{"compound": "a Ge dangling bond (backed by two Si and one Ge) with added Cl near the interface of SiO2 on relaxed Si0.75Ge0.25(001)", "system": "0.9 Å into the Si0.75Ge0.25 from interface 1", "method": "r2SCAN", "remark": "one site in one model; the site was built around H, so may be tight; a lower structure may be missing; not checked against measurements", "defect passivation energy with a reservoir of Cl2 molecules and a mid-gap Fermi level in Si0.75Ge0.25 (negative for an exothermic reaction) [eV]": -2.06, "reaction energy for defect + HCl → passivated defect + 1/2 H2 (negative if exothermic), Fermi level at midgap of Si0.75Ge0.25 [eV]": -1.10}